| Formula | Symmetry | Method | Occupation n_3d per Ti atom | Centroid of the occupied Ti 3d PDOS (EF = 0) [eV] | Occupation n_4s per Ge atom | Centroid of the occupied Ge 4s PDOS (EF = 0) [eV] | Occupation n_4p per Ge atom | Centroid of the occupied Ge 4p PDOS (EF = 0) [eV] |
|---|---|---|---|---|---|---|---|---|
| Ti10Ge3Sb3 | P-62m, #189 | DFT (r2SCAN) | 3.0 | -1.63 | 1.4 | -9.13 | 3.3 | -3.18 |